Simulation summary

[r2SCAN] HfO2:(Ba,W) in the polar Pca2₁ phase, on 3.12% and 3.12% of cation sites respectively, cell relaxed to zero stress, single Hf30BaWO64 SQS, all units switched together through Pbcm, oxygen penetrating the cation planes (remark: not checked against measurements): ΔE_sw (switching barrier) = 162.0 meV per formula unit, end-point energy difference of the switching path (final minus initial) at fixed dopant arrangement = 2.1 meV per formula unit, c-axis spontaneous polarization, half the polarization change on switching = 70.0 μC/cm2
[r2SCAN] amorphous phase of In-Ga-Zn-O with 1:4:1 cation stoichiometry, O atom (bonded to 3 In and 1 Ga; 2.66 Å from the defect) at interstitial H (charge -1; as H on metal; nearest metals Ga at 1.6 Å, Ga at 1.6 Å, Ga at 2.5 Å, Ga at 3.1 Å and Ga at 3.3 Å) (remark: not checked against measurements; a learned potential made the glass; usually not the lowest form at this charge; includes a lasting rearrangement of the glass; without the cell's charged background, about 0.2 eV higher per unit of positive charge; with the core hole its sign may differ): O 1s binding energy shift in the initial-state approximation, relative to the O mean in the pristine film = -0.08 eV, O 1s BE shift (initial state only, same atom, defective minus pristine) = -0.02 eV
[ωB97X-D3(BJ)] the reactant complex of the gas-phase protolysis Ti(OH)F3 + H2O → Ti(OH)2F2 + HF, singlet: Ti–F separation for the bond that undergoes scission in the reaction = 1.78 Å, Mayer bond order for the titanium–fluorine bond that undergoes cleavage in the reaction = 0.90, H–O separation for the bond that undergoes scission in the reaction = 0.97 Å, Mayer bond order for the hydrogen–oxygen bond that undergoes cleavage in the reaction = 0.96, Ti–O separation for the bond created by the reaction = 2.29 Å, MBO(Ti–O) for the bond formed during the reaction = 0.33
[r2SCAN ΔSCF] ZrSiO4 in I41/amd, P on Si's site next to a vacancy of O, charge +1, atom: P with 3 O at 1.60 Å, part of the defect (remark: such values missed their lab check, which had only other elements): P 2p core-level shift with respect to P_Si in the +1 charge state = -1.85 eV, P 2p BE shift due to initial-state effects, relative to the P-on-Si defect at q = +1 = -1.37 eV, final-state contribution to the P 2p core-level shift relative to P on the Si site in charge state +1 = -0.48 eV
[optB88-vdW//rev-vdW-DF2] decomposition of SiH3CH3* to SiH2CH3* + H* over silicon-terminated tetragonal MoSi2(112) with preadsorbed oxygen (12.1 atoms/nm²), lateral cell area: 1.24 nm² (remark: not checked against measurements; the surface itself rearranges; the layer has a lower arrangement that the search missed; may include a further rebuilding of the surface): reaction energy with each species adsorbed separately = 0.12 eV
[r2SCAN-D4/SMD//B3LYP-D4] aqueous Si-O bond cleavage by H3PO4 in the silylated oxide or low-k film cluster model Si(CH2CH2CF3)(CH3)2-OSiH3, 3 additional explicit water molecules, 1 M etchant, direct pathway without adduct formation (remark: this method missed its lab check): Gibbs free energy barrier at 25 °C (largest rise from the reactants or any preceding minimum) = 103.6 kJ mol⁻¹, log10 of the pseudo-first-order Eyring rate constant per bond in s⁻¹ at 25 °C and 1 mol/L etchant = -5.4
[PBEsol (partly with r2SCAN force constants) + T-matrix and Boltzmann transport] zinc-blende InP in F-43m, platinum in an interstitial position (Pt_i), charge-neutral (remark: the same calculation in r2SCAN missed its lab check; from a small supercell, whose images affect the defect strongly; rough, as an atom is too loosely held to be harmonic): κ_lat(300 K) at a defect concentration of 1×10¹⁷ cm⁻³ = 50.5 W/(m·K), κ_ph (T = 300 K, n_def = 1 × 10¹⁸ cm⁻³) = 45.7 W/(m·K), κ_lat(300 K) at a defect concentration of 1×10¹⁹ cm⁻³ = 28.7 W/(m·K), κ_L at 300 K with 1 × 10²⁰ defects/cm³ = 10.9 W/(m·K)
[CCSD(T)//ωB97X-D3(BJ)] Mo(C4H6)(CO)2(g) dissociating to Mo(C4H6)(CO)(g) and CO(g), ligand: butadiene (remark: not checked against measurements): energy required to break the bond at T = 0 K = 1.83 eV
[r2SCAN] rutile GeO2, substitutional osmium impurity at the germanium site (Os_Ge), M_tot = 2 μ_B at q = 0, M_tot = 1 μ_B at q = -1 (remark: one charge would lose its carrier to a band): configuration-coordinate difference ΔQ between the q = 0 and q = -1 equilibrium geometries = 0.75 amu^½ Å, maximum atomic displacement between charge states 0 and -1 = 0.04 Å
[a mean-field microkinetic model on r2SCAN+rVV10//rev-vdW-DF2 (worse than guessing on published processes)] thermal ALD of Cu on Cu(111) from Cu(P(CH3)3)Cp, then N2H4, doses: 10 Pa for 2 s then 100 Pa for 10 s, with 5 s purges (remark: this model missed its lab check; the precursor already loosens a ligand as it lands; the model has no sink for the precursor's carbon, so any that stays limits growth; the window has gaps): lower limit of the ALD temperature window (scanned from 50 to 400 °C) = 200 °C
[HSE06] sphalerite ZnSe, oxygen in an interstitial position (O_i): d_min(O–Se), q = +1 = 1.74 Å
[optB88-vdW on rev-vdW-DF2 geometries] bare TiN(100), ordered monolayer of the phosphonic acid C11H23O3P (R-PO(OH)2 → RPO3H* + ½ H2, R = undec-10-enyl), 4.48 molecules per nm², 2 per cell (remark: this kind of calculation missed its lab check; such changes were mostly too negative; noisy by about 0.05 eV): work function shift ΔΦ on coating = 0.74 eV
[RPBE ΔSCF on r2SCAN+rVV10 geometries] Ru(0001), with a full layer of H in fcc hollows, Ga atom (in a molecule with no bond to the surface; bonded to 3 C) of intact adsorbed GaEt3, coverage 0.99 per nm² (remark: not checked against measurements; a charge-transfer final state, so the main line may lie higher): ΔBE(Ga 2p3/2) + Φ(adsorbate-free surface), relative to Ga coordinated to 3 C in gaseous GaEt3 = -1.61 eV
[LAK on r2SCAN geometries] gallium zinc oxide (amorphous, 2 Ga per 1 Zn), O atom (bonded to 3 Ga; 3.72 Å from the defect) at an O vacancy holding one H (charge +1; as H on metal; the missing O was bonded to 2 Ga and 2 Zn; nearest metals Ga at 1.7 Å, Ga at 2.2 Å, Zn at 2.5 Å, Zn at 2.5 Å and Zn at 2.9 Å) (remark: such values missed their lab check; a learned potential made the glass): ¹⁷O quadrupolar coupling constant C_Q = 5.22 MHz
[HSE06 on r2SCAN geometries] amorphous phase of In-Ga-Zn-O with 1:2:1 cation stoichiometry, O atom (bonded to 1 In, 1 Ga and 1 Zn at 1.84 to 2.08 Å), melt-quench model no. 7, without defects (remark: such values missed their lab check; a learned potential made the glass): ¹⁷O quadrupolar coupling constant C_Q = 3.95 MHz
[rev-vdW-DF2] reaction Ru(dmbd)(CO)3* → Ru(CH3C(CH2)C(CH2)CH2)(CO)3* + H* on Al-terminated RuAl(100) precovered with 16.1 H per nm², 1.61 nm² cell, dmbd: 2,3-dimethylbutadiene: d_TS(C-H), breaking bond = 1.52 Å, magnitude of the imaginary vibrational wavenumber at the saddle point, slab kept rigid = 1270 cm⁻¹, net Bader charge on the adsorbate in the activated complex = -2.09 e, ZPE difference between transition state and initial state = -0.14 eV
[HSE06] diamond (C), iron in an interstitial position (Fe_i), defect charge of +2 (remark: from a small supercell, whose images affect the defect strongly): distance between Fe and its 3 nearest C neighbours = 1.74 Å, k_stretch(Fe–C) for the 3 nearest C atoms = 24.4 eV/Å², d(Fe–C) for the 4th nearest C atom = 1.76 Å, bond-stretching force constant k between Fe and its 4th closest C atom = 19.9 eV/Å², Fe–C distance (5th to 7th nearest C atoms) = 1.88 Å, k_stretch(Fe–C) for the 5th–7th nearest C = 16.6 eV/Å²
[HSE06 on r2SCAN geometries] indium gallium oxide (amorphous, 1 In per 1 Ga), O atom (bonded to 3 In; 2.70 Å from the defect) at an O vacancy with one H 3.7 Å away (charge -1; as H on metal; the missing O was bonded to 1 In and 2 Ga; the metals nearest to the vacant site are In at 1.5 Å, In at 2.0 Å, In at 2.4 Å, In at 3.3 Å and Ga at 3.3 Å) (remark: such values missed their lab check; a learned potential made the glass; it may ionize in a larger cell; metals trap two of the electrons, and in HSE06 such forms are almost never as stable as charge +1): ¹⁷O quadrupolar coupling constant C_Q = 5.15 MHz
[ωB97X-D3(BJ)] gaseous Mo(CO)5(SMe2), name: pentacarbonyl(dimethyl sulfide)molybdenum: maximum C-Mo-S angle = 179 deg
[LDA on r2SCAN+rVV10 geometries] free-standing (011) slab of polar orthorhombic (Pca21) HfO2 with 4 cation layers, polar c axis, F⁻ adsorption on the positive face and F-for-O substitution on the negative face, 1 of each per 37 Å² surface cell (remark: not checked against measurements; the bare film is only metastable): total-energy change from the pristine slab per charge pair introduced at the surfaces, with HF as reactant and H2O as product (negative = exothermic) = -4.437 eV
[transition-state theory with Eckart tunneling on r2SCAN-D4//ωB97X-D3(BJ)] reaction of Hf(N(CH3)2)4 with SiH(CH3)3 in the gas phase to give HfH(N(CH3)2)3 and Si(CH3)3(N(CH3)2) (remark: not checked against measurements): log10 of the bimolecular rate constant in cm³/(molecule·s) at 100 °C (high-pressure limit) = -24.6, log10 of the bimolecular rate constant in cm³/(molecule·s) at 200 °C (high-pressure limit) = -23.0, log10 of the bimolecular rate constant in cm³/(molecule·s) at 300 °C (high-pressure limit) = -21.9, log10 of the bimolecular rate constant in cm³/(molecule·s) at 400 °C (high-pressure limit) = -21.0
[PBEsol on r2SCAN geometries] excess La atom in non-crystalline ZrSiO4, defect charge +3, E_F at mid-gap, mean over cells (lowest-energy site in each) (remark: not checked against measurements; a learned potential made the glass): E_sol (ref. bulk La) = -5.37 eV, solution energy relative to a free La atom = -10.12 eV
[r2SCAN] amorphous In-Ga-Zn oxide (In:Ga:Zn = 4:1:1), In atom (bonded to 4 O and 1 H; to 5 O without the defect; 2.12 Å from the defect) at an O vacancy holding one H (charge +1; as H on metal; the missing O was bonded to 3 In; nearest metals In at 2.1 Å, In at 2.2 Å, In at 2.2 Å, In at 3.0 Å and In at 3.5 Å) (remark: such values missed their lab check, which had only other elements; a learned potential made the glass): quadrupole coupling constant C_Q of ¹¹⁵In = 395 MHz, EFG asymmetry parameter η = 0.16
[PBEsol on r2SCAN geometries] MoP in P-6m2, iron in an interstitial position (Fe_i) (remark: not checked against measurements): dissolution energy of Fe, referenced to bulk Fe = 2.97 eV
[HSE06] wurtzite GaN in P63mc, B on Ga's site: highest stable charge state = 1 e, lowest stable defect charge state = 0.00 e
[rev-vdW-DF2] reaction Cu(Me-amd)* → Cu* + Me-amd* on Al-terminated θ-CuAl2(001) precovered with 21.9 Cu per nm², 1.46 nm² cell, Me-amd: N,N'-dimethylacetamidinate (remark: this method missed its lab check on clean surfaces' barriers; the layer has a lower arrangement that the search missed; the barrier may be too high, as the path starts above the reactants' lowest state; the surface itself rearranges; counts from the reactant's rearranged layer; the top may be too high, as its layer is in a higher form than the reactant's; the layer is metastable; the clean surface was searched harder than the layer; the clean surface's value is doubtful): coverage-induced shift of the transition-state energy from its clean-surface value, both relative to the gas phase = 0.41 eV
[optB88-vdW//rev-vdW-DF2] reaction chd* → cyclo[CH2CHCHCHCHCH]* + H* on Rh(111) precovered with 1.9 (EtCp) per nm², 1.57 nm² cell, chd: 1,3-cyclohexadiene (remark: the same calculation in rev-vdW-DF2 missed its lab check on clean surfaces' barriers; any barrier to entering the layer is left out): energy of the activated complex relative to the reactant in the gas phase = -1.57 eV
[HSE06] theta-Al2O3 in C2/m, Mg on Al's site, on the Al site with 6 O neighbours at a mean 1.93 Å, net spin 1 μB at charge 0 and 0 μB at charge -1 (remark: such values missed their lab check): ħω_eff, charge state q = 0, along the 0/-1 configuration coordinate = 49 meV, relaxation energy in charge state -1, from the equilibrium geometry of charge state 0 = 1.36 eV, Huang–Rhys factor for lattice relaxation after the charge-state change 0 → -1, evaluated in charge state -1 = 20, ħω_eff, charge state q = -1, along the 0/-1 configuration coordinate = 61 meV, emission linewidth at 0 K for electron capture by the 0 charge state = 0.76 eV
[r2SCAN+rVV10] β-phase Si3N4 (0001) surface with areal densities of 6.0 NH2/nm² and 6.0 NH/nm², band of the scissor of NH2 bonded to Si (3 modes per cell) at the reacting site before the step N-H* + RuCp2 → N-Ru(C5H5)* + CpH, A_cell = 1.5 nm² (remark: such values missed their lab check in r2SCAN+rVV10): intensity-weighted centroid of the harmonic frequencies = 1530 cm⁻¹, harmonic frequency ω of the deuterated analog (D for H) = 1147 cm⁻¹
[r2SCAN] Si2N2O in Cmc21, substitutional aluminum impurity at the silicon site paired with an oxygen-on-nitrogen antisite defect (Al_Si–O_N), defect charge of 0: Bader atomic charge at a single O site (distance to defect centre: 0.9 Å) = -1.68 e, Bader atomic charge at a single O site (distance to defect centre: 2.2 Å) = -1.63 e, Bader atomic charge at a single N site (distance to defect centre: 2.2 Å) = -2.31 e, Bader atomic charge at a single N site (distance to defect centre: 2.3 Å) = -2.31 e, q_Bader(Si) averaged over 2 atoms 2.3 Å from the defect center = 3.15 e, Bader atomic charge at a single O site (distance to defect centre: 2.8 Å) = -1.64 e
[r2SCAN] P-4m2 InAlP2 doped with 1.4×10^21 cm^-3 C on P sites (6.25% substitution), ordered alloy, periodically repeated neutral dopants, lattice constants fixed at the undoped r2SCAN values, no SOC (remark: the same calculation in HSE06 missed its lab check): optical effective mass along c of the undoped host in the rigid-band approximation at the same hole concentration = 0.723 m₀, hole optical effective mass perpendicular to c from the rigid bands of the pristine host at equal carrier density = 0.680 m₀
[rev-vdW-DF2 with HSE06 band edges] 2H-MoSe2 in P63/mmc, Bi on Mo's site, with the pure elements as reservoirs (remark: not converged with the cell's size; not checked against measurements): midgap formation energy = 4.61 eV, energetically most favorable charge state, Fermi level halfway between VBM and CBM = -1 e